First-principles data

WZrCaN4 (Pnma) / r2SCAN / total magnetic moment per atom: 0.00 μ_B/atom
Ca3S4 (P2/m), no spin / r2SCAN+rVV10 / V/N: 22.5 A^3/atom
Cu7Te2 (P-3m1), non-spin-polarized / r2SCAN+rVV10 / V/N: 16.1 A^3/atom
Ru2FeCuO6 (C2/m) / r2SCAN+U / V/N: 11.1 A^3/atom
Fe3Ga5O12 (R3) / r2SCAN / bulk modulus K: 226 GPa
ZrCa3Ge3TeO14 (R-3m) / r2SCAN / ΔHf: -2.48 eV per atom
Sn2Al2BeN4 (Pmc2_1) / r2SCAN+rVV10 / ρ: 5.25 g/cc / formation energy with respect to competing phases: 61 meV per atom / cohesion energy: 5.09 eV per atom / electronic density of states at the Fermi level N(EF): 0.08 per eV per atom
InCoBaO4 (P1) / r2SCAN+U / ΔHf: -1.98 eV per atom
Cu5LaSi (C2/m) / r2SCAN / ρ: 7.32 g/cc / formation energy with respect to competing phases: 31 meV per atom / cohesion energy: 4.27 eV per atom / electronic density of states at the Fermi level N(EF): 0.35 per eV per atom
Hf2GeN4 (Pnma) / HSE06 / ΔHf: -1.16 eV per atom
rock-salt LiF / the RPA on formation and cohesion (on r2SCAN's orbitals) / ACFDT-RPA formation energy: -3.16 eV per atom / RPA cohesive energy: 4.24 eV per atom; vs expt.: formation enthalpy = -612.1 kJ/mol (cubic, 298 K), cohesive energy = 4.26 eV per atom (NaCl structure)
Ir2BaS4 (P2_1/m), non-spin-polarized / r2SCAN / V/N: 22.6 A^3/atom